1. monoclinic thallium magnesium scandium telluride (TlMgScTe3) (P21/m, #11): r2SCAN+rVV10 zz component of the Tl electric-field-gradient tensor in its principal axis system 5.57 ×10²¹ V/m², EFG asymmetry (Tl) 0.02, zz component of the Mg electric-field-gradient tensor in its principal axis system 0.42 ×10²¹ V/m², EFG asymmetry (Mg) 0.99, absolute value of the nuclear quadrupole coupling constant of magnesium 2.02 MHz, highest pure quadrupole resonance frequency of magnesium 0.535 MHz
2. orthorhombic Hf-Ni-Al compound HfNiAl2 (Cmcm, #63): r2SCAN density of states at the Fermi level 0.34 per eV per atom
3. tetragonal Y-Sc-Ag-Au compound YScAgAu (P4mm, #99): r2SCAN average partial charge on yttrium by Bader partitioning 1.65 e, average partial charge on scandium by Bader partitioning 1.60 e, average partial charge on silver by Bader partitioning -1.45 e, average partial charge on gold by Bader partitioning -1.80 e
4. monoclinic Au-In-Sn compound Au2InSn (Pm, #6): r2SCAN volume 21.8 Å³/atom
5. monoclinic silver sulfide (AgS) (C2/c, #15): r2SCAN nearest-neighbour Ag–S distance 2.44 Å
6. K2Ag2SnSe4 (P2/c): r2SCAN+rVV10 formation energy per atom -0.75 eV per atom
7. orthorhombic perovskite NdTiO3: r2SCAN+U electron density-of-states effective mass 1.7 mₑ, effective density of states for electrons at room temperature 5.4e+19 cm⁻³, energy offset of the next same-spin conduction band 0.19 eV, energy separation to the opposite-spin conduction band minimum 0.50 eV, effective hole mass 7.6 mₑ, hole DOS mass mdh 8.2 mₑ
8. NaGd3Ti2Sb2O14 (C2/m): r2SCAN shifted to the HSE06 gap refractive index n (λ → ∞) 2.04, high-frequency relative permittivity 4.16, RI at 589 nm 2.09, zero-frequency electronic birefringence Δn(0) 0.059, birefringence value (Δn) at λ = 589 nm 0.066, Abbe number (νd) 31